| Compound | Symmetry | Method | Remark | Maximum zone-center phonon frequency (no LO-TO splitting) [1/cm] |
|---|---|---|---|---|
| Lu₄AlNbO₁₀ | Cc | MACE-MPA-0 (machine-learned potential) | without LO-TO splitting | 843 |